First-principles data

When Co2HfSi2 (I4/mmm) (+0.75% biaxial strain in the (100) plane) is calculated with HSE (remark: without LO-TO splitting), the highest zone-center phonon frequency is 519 cm-1.
When LuAuF6 (R-3) (on the lattice of YAuF6) is calculated with GGA-PBEsol (remark: without LO-TO splitting), the highest zone-center phonon frequency is 559 cm-1.
When Ir2AuZn4 (Cmmm) is calculated with GGA-PBEsol (remark: without LO-TO splitting), the highest zone-center phonon frequency is 249 cm-1.
When NaIn2I3 (Immm) is calculated with r²SCAN (remark: without LO-TO splitting), the highest zone-center phonon frequency is 129 cm-1.
We ran rVV10 on Sn2GeSSe5 (P3m1) (remark: without LO-TO splitting) and found that its highest zone-center phonon frequency is 279 cm-1.
When HfZrCGe (P-6m2) is calculated with HSE (remark: without LO-TO splitting), the highest zone-center phonon frequency is 594 cm-1.
We ran PET-MAD-S 1.6+D3(BJ) (machine-learned potential) on BiSbTe2S (P2/m) (remark: without LO-TO splitting) and found that its highest zone-center phonon frequency is 212 cm-1.
We ran HSE on FeCo2Ga (Fm-3m) (+1.6% biaxial strain in the (001) plane) (remark: without LO-TO splitting) and found that its highest zone-center phonon frequency is 254 cm-1.
We ran PET-OMat-S (machine-learned potential) on V2Co (Fmmm) (remark: doubtful: it relaxed to a cell whose proportions differ from the given one's by over 8%; without LO-TO splitting) and found that its highest zone-center phonon frequency is 260 cm-1.
We ran vdW-DF2 on AgNO3 (R-3c) (remark: without LO-TO splitting) and found that its highest zone-center phonon frequency is 1137 cm-1.
When V2SiMoC4 (P3m1) (-1.5% biaxial strain in the (0001) plane, other dimensions held) is calculated with r²SCAN (remark: without LO-TO splitting), the highest zone-center phonon frequency is 781 cm-1.
We ran HSE12s on Au7Sn (Fm-3m) (remark: without LO-TO splitting) and found that its highest zone-center phonon frequency is 137 cm-1.
We ran PET-OMAD-S (machine-learned potential) on V3W2 (R-3m) (remark: without LO-TO splitting) and found that its highest zone-center phonon frequency is 273 cm-1.
When Y3AuZn2 (P4/mmm) is calculated with HISS (remark: without LO-TO splitting), the highest zone-center phonon frequency is 160 cm-1.
When Ti2V3Cu (R-3m) is calculated with r²SCAN (remark: without LO-TO splitting), the highest zone-center phonon frequency is 350 cm-1.
When FeCuC5N6O (I4mm) (+1.2% biaxial strain in the (001) plane) is calculated with r²SCAN (remark: without LO-TO splitting), the highest zone-center phonon frequency is 2258 cm-1.
We ran HSE on Mg2Co3Ga (R-3m) (remark: doubtful; without LO-TO splitting) and found that its highest zone-center phonon frequency is 325 cm-1.
We ran PET-OMat-S (machine-learned potential) on Pb2Fe2OS2F2 (I4/mmm) (-1% biaxial strain in the (001) plane) (remark: without LO-TO splitting) and found that its highest zone-center phonon frequency is 552 cm-1.
We ran PET-OMat-S (machine-learned potential) on In4GaAl3As8 (P-4m2) (remark: without LO-TO splitting) and found that its highest zone-center phonon frequency is 349 cm-1.
We ran PET-OMAD-S+D3(BJ) (machine-learned potential) on In2Al5Sb4As3 (R3m) (at 1 GPa) (remark: without LO-TO splitting) and found that its highest zone-center phonon frequency is 370 cm-1.
When CdHgZn2S4 (Cm) is calculated with r²SCAN (remark: without LO-TO splitting), the highest zone-center phonon frequency is 317 cm-1.
When MgCdHgZnTe4 (Pm) is calculated with HSE (remark: without LO-TO splitting), the highest zone-center phonon frequency is 249 cm-1.
We ran PET-OMat-S (machine-learned potential) on Cd5HgS2Te4 (P3m1) (remark: without LO-TO splitting) and found that its highest zone-center phonon frequency is 265 cm-1.
When MgAl2GeN4 (I-42m) is calculated with vdW-DF-cx (remark: without LO-TO splitting), the highest zone-center phonon frequency is 692 cm-1.
When In5Al2P4As3 (R3m) (+0.8% biaxial strain in the (0001) plane) is calculated with GGA-PBEsol (remark: without LO-TO splitting), the highest zone-center phonon frequency is 426 cm-1.
We ran r²SCAN on Cs2Cd2SnTe4 (C2/m) (-1% uniaxial strain along [100]) (remark: without LO-TO splitting) and found that its highest zone-center phonon frequency is 160 cm-1.
We ran r²SCAN on WMoRhRu (Pmmm) (remark: without LO-TO splitting) and found that its highest zone-center phonon frequency is 225 cm-1.
When Mg4Au3Ga (P4/mmm) is calculated with GGA-PBEsol (remark: without LO-TO splitting), the highest zone-center phonon frequency is 270 cm-1.
When BaAuIn2Ge (I4mm) is calculated with GGA-PBEsol (remark: without LO-TO splitting), the highest zone-center phonon frequency is 189 cm-1.
We ran GGA-PBEsol on CaPb3Ga4O10 (P1) (remark: without LO-TO splitting) and found that its highest zone-center phonon frequency is 739 cm-1.
When HfRhNiCu (Pmmm) (+1.6% biaxial strain in the (001) plane) is calculated with HSE (remark: without LO-TO splitting), the highest zone-center phonon frequency is 237 cm-1.
When Mg4Al (Immm) is calculated with GGA-PBEsol (remark: without LO-TO splitting), the highest zone-center phonon frequency is 246 cm-1.